Computed values

rev-vdW-DF2 run on reaction Ru(CF3C(O)CC(CF3)O)(hfac)* → Ru(hfac)* + CF3C(O)CC(CF3)O* on Ru(0001), hfac: hexafluoroacetylacetonate (remark: the barrier may be too low, as DFT didn't follow the whole path; DFT didn't follow the whole path) finished: Ru-O distance in the transition state (breaking bond) = 3.10 Å, magnitude of the transition state's imaginary frequency (rigid slab) = 22 cm-1, net Bader charge on the adsorbate in the transition state = -2.13 e, zero-point correction to the forward barrier = -0.08 eV